With r²SCAN, we obtain for an O atom (bonded to 2 In, 1 Ga and 1 Zn; 2.86 Å from the defect) at interstitial H (charge -1; as H on metal; nearest metals In at 1.8 Å, In at 2.1 Å, In at 2.8 Å, Ga at 3.1 Å and In at 3.2 Å) in amorphous In-Ga-Zn-O (In:Ga:Zn = 2:1:1) (remark: not checked against measurements; a learned potential made the glass; usually not the lowest form at this charge; without the cell's charged background, about 0.2 eV higher per unit of positive charge; with the core hole its sign may differ) an initial-state O 1s binding-energy shift (relative to its element's mean in the defect-free film) of 0.29 eV and an initial-state O 1s binding-energy shift (relative to the same atom without the defect) of -0.10 eV.

Calculations on an O atom (bonded to 2 Ga and 2 Zn; 3.55 Å from the defect) at interstitial H (charge +1; as a hydroxyl; nearest metals Zn at 2.3 Å, Zn at 2.4 Å, Zn at 2.4 Å, Zn at 2.6 Å and Ga at 3.6 Å) in amorphous ternary oxide containing gallium and zinc in a mole ratio of 1 to 1 with r²SCAN (remark: not checked against measurements; a learned potential made the glass; without the cell's charged background, about 0.2 eV higher per unit of positive charge; with the core hole its sign may differ) yield an initial-state O 1s binding-energy shift (relative to its element's mean in the defect-free film) of 0.15 eV and an initial-state O 1s binding-energy shift (relative to the same atom without the defect) of 0.10 eV.

Calculations on an O atom (bonded to 3 Ga; 3.88 Å from the defect) at interstitial H (charge +1; as a hydroxyl; nearest metals Ga at 2.2 Å, Ga at 2.5 Å, In at 2.6 Å, Ga at 2.8 Å and Ga at 3.0 Å) in amorphous ternary oxide containing indium and gallium in a mole ratio of 1 to 5 with r²SCAN (remark: not checked against measurements; a learned potential made the glass; without the cell's charged background, about 0.2 eV higher per unit of positive charge; with the core hole its sign may differ) yield an initial-state O 1s binding-energy shift (relative to its element's mean in the defect-free film) of 0.20 eV and an initial-state O 1s binding-energy shift (relative to the same atom without the defect) of 0.04 eV.

Calculations on an O atom (of a hydroxyl; neighbours Zn at 2.07 Å (which has 5 O), Zn at 2.17 Å (4 O), In at 2.21 Å (5 O); H at 0.982 Å; 0.98 Å from the defect) at interstitial H (charge -1; as a hydroxyl; nearest metals In at 2.4 Å, In at 2.5 Å, Zn at 2.6 Å, Zn at 2.8 Å and In at 3.0 Å) in amorphous ternary oxide containing indium and zinc in a mole ratio of 1 to 3 with r²SCAN (remark: not checked against measurements; a learned potential made the glass; it may ionize in a larger cell; metals trap two of the electrons, and in HSE06 such forms are almost never as stable as charge +1; without the cell's charged background, about 0.2 eV higher per unit of positive charge; with the core hole its sign may differ) yield an initial-state O 1s binding-energy shift (relative to its element's mean in the defect-free film) of 0.48 eV and an initial-state O 1s binding-energy shift (relative to the same atom without the defect) of -0.12 eV.